First-principles data

amorphous InGaZnO4 with a low mass density of 5.24 g cm⁻³, O atom (neighbours Zn at 2.12 Å (which has 4 O), In at 2.12 Å (5 O), In at 2.16 Å (3 O), Zn at 2.27 Å (4 O); 2.98 Å from the defect) at an O vacancy holding one H (charge 0; as H on metal; the missing O was bonded to 1 In, 1 Ga and 1 Zn; nearest metals In at 1.5 Å, Ga at 1.8 Å, Zn at 2.2 Å, Zn at 3.4 Å and Zn at 3.5 Å) by HSE06 on r2SCAN geometries (remark: not checked against measurements; a learned potential made the glass; this form is never the stable one in HSE06) -> contact hyperfine parameter for O-17 -57.8 MHz, principal ¹⁷O hyperfine coupling constant of smallest magnitude -49.7 MHz, principal ¹⁷O HFCC (middle in magnitude) -50.3 MHz, ¹⁷O HFC tensor principal value of greatest magnitude -73.3 MHz